Calculations on the La-Mg-Pt-Au compound La3Mg3Pt2Au (space group P-62m) with r²SCAN yield a ħω_p of 3.38 eV, a square root of the mean-square Fermi velocity of 3.78 ×10⁵ m/s, a figure of merit ρ0λ of 17.5 ×10⁻¹⁶ Ω m², a lowest plasma frequency ωp of 2.83 eV, a largest principal plasma frequency of 4.27 eV and a resistivity × MFP along the best axis of 11.5 ×10⁻¹⁶ Ω m².

With r²SCAN, we obtain for the 119Sn Mössbauer spectrum of Pd5In2Sn (space group I4/mmm) an isomeric shift of Sn referred to CaSnO3 or SnO2 of 1.60 mm/s, a Sn Mössbauer ΔEQ of -0.27 mm/s, an electric field gradient Vzz at Sn of 3.28 ×10²¹ V/m² and a tin electric field gradient (EFG) asymmetry parameter of 0.00.

With r²SCAN, we obtain for Nb7Mg5La3Ba9O36 (space group Pmm2) a mh* (∥ c) of 2.0 m_e, an a-axis hole effective mass of 7.0 m_e and a mh* along b of 37 m_e.

With r²SCAN+rVV10, we obtain for KZnTiSe3 (space group P21/m) a Zn–Se nearest-neighbor distance of 2.39 Å, a Ti–Se nearest-neighbor distance of 2.51 Å and a K–Se nearest-neighbor distance of 3.26 Å.

With r²SCAN+rVV10, we obtain for Mg3Cs2SiAs4 (space group C222) a modulus of elasticity in shear of 20.1 GPa, an E-modulus of 48.9 GPa, a negative ratio of transverse to axial strain of 0.21, a density ρ of 3.96 g cm⁻³, a bulk modulus of elasticity of 27.2 GPa and an elastic anisotropy (universal index) of 0.58.

Calculations on the Pr-Pt compound Pr3Pt2 (space group R-3) with r²SCAN yield a real permittivity ε′ at 633 nm of -7.1 and an imaginary part of the dielectric constant at a wavelength of 633 nm of 18.

Calculations on (NH4)2FeF5·H2O (space group Pbcn) with r²SCAN+U+rVV10 yield a largest local spin moment inside an integration sphere of 4.06 μB and an altermagnetic stabilisation energy, min E_other − min EAM of -2.5 meV per magnetic atom.

Calculations on the yttrium nickel oxide YNi7O12 (space group Im-3) with r²SCAN+U yield a volume dependence of the magnetic moment, ∂ln m/∂ln V of 1.45 and a bulk modulus of elasticity of 207 GPa.